First-principles data

When Ir3Mg2Ge [R-3m, #166] is calculated with DFT (r2SCAN), the real permittivity ε′ at 633 nm is -2.0 and the ε_2 at 633 nm is 25.